Simulation summary

| compound | system | theory | remark | Arrhenius activation energy of molecular desorption (250 °C) [eV] | log10 of the prefactor of molecular desorption in s⁻¹ (250 °C) | log10 of the rate constant of molecular desorption in s⁻¹ (150 °C) | log10 of the rate constant of molecular desorption in s⁻¹ (250 °C) | log10 of the rate constant of molecular desorption in s⁻¹ (350 °C) |
|---|---|---|---|---|---|---|---|---|
| amorphous HfO$_{2}$ slab terminated by 6.7 F per nm² | tricarbonyl(trimethylenemethane)ruthenium adsorbed on a full inhibitor layer of aniline (bound by aniline → aniline*; 3.3 per nm²), less one molecule per cell,, 1.19 nm² cell | transition-state theory on r2SCAN+rVV10 | not checked against measurements; one patch of a glass that a learned potential made; the slab has a lower form; with estimated vibrations | 0.63 | 17.6 | 10.1 | 11.5 | 12.5 |